Calculated properties

With DD-RSH-CAM, we obtain for Nb incorporated on the Si sublattice in AsMgPSi [#9] a (+1/0) thermodynamic transition level above the valence band edge of 0.80 eV, a (+1/0) thermodynamic transition level below the conduction band edge of 1.21 eV, a (0/-1) thermodynamic transition level above the valence band edge of 1.74 eV and a (0/-1) thermodynamic transition level below the conduction band edge of 0.27 eV.

Calculations on the (001) NbRh surface [#51] (top layer Rh, then 2 Nb) with r²SCAN yield a perpendicular relaxation of the outermost rhodium atoms away from the slab's central plane of -0.17 Å.

Calculations on a Sn antisite on the Cu site in stannite CdCu2SnTe4 (growth conditions giving the lowest defect formation energy) with r²SCAN+rVV10 with HSE06 band edges (remark: further charges may be stable) yield a defect formation energy at the valence band maximum (q = +3) of 1.17 eV, a defect formation energy at the valence band maximum (q = +2) of 1.09 eV, a defect formation energy at the valence band maximum (q = +1) of 1.12 eV and a defect formation energy at the valence band maximum (q = 0) of 1.81 eV.

With HSE06, we obtain for Mg on Al's site next to a vacancy of La in rhombohedral LaAlO3 [R-3c] a binding energy of the complex for Mg(Al)′ + Va(La)′′ -> (Mg(Al)–Va(La))′′′ (isolated defects minus complex) of -0.05 eV and a binding energy of the complex for Mg(Al)′ + Va(La)′′′ -> (Mg(Al)–Va(La))′′′′ (isolated defects minus complex) of -0.36 eV.

With HSE06, we obtain for a Ga–La defect pair (Ga(Hf)–La(Hf)) in hafnium zirconate [#7] (ordered alloy structure) a metastable (-1/-2) thermodynamic transition level above the valence band edge of 1.25 eV and a metastable (-1/-2) thermodynamic transition level below the conduction band edge of 4.33 eV.

With r²SCAN, we obtain for a random substitutional alloy of ScGa0.767Si0.233 [#63] a formation energy per atom of -0.73 eV atom⁻¹.

With RPA+ on HSE06's orbitals, we obtain for Zr hopping between interstitial positions in 4H-carborundum (q=0, unpaired electrons: 2) (remark: If the spin changes on the way, to 0 unpaired electrons, the barrier in r2SCAN could be as low as 1.45 eV; If the spin changes on the way, to 0 unpaired electrons, the barrier in HSE06 could be as low as 1.50 eV; this method missed its lab check) a (0 0 1) in-plane migration barrier of 2.08 eV.

Calculations on a S antisite on the O site in Dy2OS2 [#62] (growth conditions giving the lowest defect formation energy) with r²SCAN with HSE06 band edges (remark: further charges may be stable) yield a defect formation enthalpy with the Fermi energy at midgap of 1.80 eV.

Calculations on the (10-10) LaSnZn surface [#194] (top layer a half-occupied layer of La, then ZnSn) with r²SCAN yield a vacuum work function of 2.93 eV.

Calculations on the cesium–antimony anti-site defect pair in Cs6GaSb3 [#11] (charge: 0) with r²SCAN+rVV10 (remark: ends as another defect, in which an exchanged atom lies far from the site that it was given) yield a defect formation energy E_form of a closely spaced antisite pair of 1.76 eV.

With DD-RSH-CAM, we obtain for interstitial H in Al3O3N [R-3m] a (+1/-1) thermodynamic transition level above the valence band edge of 4.50 eV and a (+1/-1) thermodynamic transition level below the conduction band edge of 2.81 eV.

Calculations on the (0001) AsBeNa surface [#194] (top layer a half-occupied layer of Na, then BeAs) with r²SCAN yield an empty surface state depth below E_C of 0.71 eV and an average surface stress (f_xx + f_yy)/2 (positive in tension) of -0.4 N/m.

With HSE06, we obtain for an In–Zn defect pair (In(Ga)–Zn(Ga)) in β-gallium sesquioxide a net spin moment at charge +1 of 2 Bohr magnetons, a net spin moment at charge 0 of 1 Bohr magnetons and a net spin moment at charge -1 of 0 Bohr magnetons.

With r²SCAN with HSE06 band edges, we obtain for Zn vacancy in MgZnS2 [P-4m2] (remark: further charges may be stable) a 0–0 transition energy for electron capture starting from charge state -1 of 1.86 eV, an E_rel (e⁻ capture at q = -1) of 0.54 eV, a ⟨ħω⟩ (e⁻ capture, initial q = -1) of 32 meV, a Huang–Rhys factor S (lower bound, electron capture, q = -1) of 16.8, a classical electron capture barrier for charge state -1 of 0.80 eV and a luminescence peak if a centre of charge -1 captures an electron radiatively of 1.32 eV.

Calculations on vanadium incorporated on the Si sublattice in α-trisilicon tetranitride (on the 6c site with fractional coordinates (0.08, 0.51, 0)) with HSE06 yield a 0–0 transition energy for electron capture starting from charge state 0 of 3.44 eV, an E_rel (e⁻ capture at q = 0) of 0.79 eV, a ⟨ħω⟩ (e⁻ capture, initial q = 0) of 113 meV, a Huang–Rhys factor S (lower bound, electron capture, q = 0) of 7.1, a classical electron capture barrier for charge state 0 of 2.21 eV and a luminescence peak if a centre of charge 0 captures an electron radiatively of 2.65 eV.

With HSE06, we obtain for the (001) silicon ditelluride surface [#122] (top layer Si, then 2 Te, from the bulk band edges) an electron affinity of 4.33 eV.